First-principles data

* Sc4AgGaAl2 in R-3m, rhombohedral: r2SCAN mean Bader charge (Sc) 1.40 e, mean Bader charge (Ag) -1.43 e, mean Bader charge (Ga) -1.55 e, mean Bader charge (Al) -1.30 e
* La6Ag2ON in P21/c, monoclinic: r2SCAN+rVV10 mean Bader charge (La) 1.18 e, mean Bader charge (Ag) -1.90 e, mean Bader charge (O) -1.46 e, mean Bader charge (N) -1.84 e